Simulation summary

With r2SCAN+U, we obtain for triclinic Zn₂FeV₃O₁₁ (zinc iron vanadium oxide) (#2) a splitting between the top valence band and the next same-spin band of 0.01 eV.

With r2SCAN+U, we obtain for orthorhombic Sr₃CaMnTi₃O₁₂ (#28) a splitting between the top valence band and the next same-spin band of 0.00 eV.

Calculations on Li5NiOF5 (P4/mmm) with r2SCAN+U yield a splitting between the top valence band and the next same-spin band of 0.79 eV.

Calculations on NaPtUS3 (Cmcm) with r²SCAN yield a splitting between the top valence band and the next same-spin band of 0.00 eV.

With r2SCAN+U, we obtain for AlTaVO6 (P42nm) a splitting between the top valence band and the next same-spin band of 0.48 eV.

With r2SCAN+rVV10, we obtain for triclinic C₃₀H₂₂Cl₂CuN₂O₁₂ (#2) a splitting between the top valence band and the next same-spin band of 0.44 eV and an E_VBM − E_VBM(opposite spin) of 0.08 eV.

Calculations on trigonal Sr₃Fe₂IrO₉ (strontium iron iridium oxide) (#164) with r2SCAN+U yield a splitting between the top valence band and the next same-spin band of 0.00 eV.

With r2SCAN+U, we obtain for monoclinic Ba₅Co₅O₁₃F (#9) a splitting between the top valence band and the next same-spin band of 0.07 eV.